{"compound": "orthorhombic intermetallic Ti4CoGa3", "space_group": "#25", "system": "lattice parameters set to Zr4CoGa3 values", "method": "DFT (PBEsol)", "density of electronic states g(E) within roughly 0.2 eV on either side of the Fermi level [states/eV per atom]": 1.028}
{"compound": "monoclinic As3GaIn4Sb2", "space_group": "#8", "system": "+0.5% (100) biaxial strain", "method": "hybrid DFT (HSE06)", "computed band gap Eg [eV]": 0.17}